hydroxyl-terminated wurtzite ZnO(0001) with bridging OH at a surface density of 5.6 nm⁻², surface Zn atom (bonded to 4 O, and to O of the adsorbate; 1.2 Å below the adsorbate-free surface's top heavy atom) beside reacted H2O2 (split into HO2 (on Zn) and H (on O)), coverage 0.92 per nm² / r2SCAN ΔSCF on r2SCAN+rVV10 geometries (remark: the slab has an unscreened polarization field; the slab's own field lowers the top's lines by roughly 0.2 eV against the substrate's; other products may be lower) / Zn 2p3/2 BE shift from the substrate signal 0.07 eV / initial-state contribution to the Zn 2p3/2 core-level shift relative to the substrate peak -0.27 eV